First-principles data

[ωB97X-D3(BJ)] gaseous BiF5⁻, doublet, anion of: bismuth pentafluoride: shortest Bi–F bond length (central atom to ligand) = 2.072 angstrom, maximum Bi–F distance (central atom to ligand) = 2.090 angstrom, minimum bond angle θ(F–Bi–F) = 90 deg, maximum F-Bi-F angle = 180 deg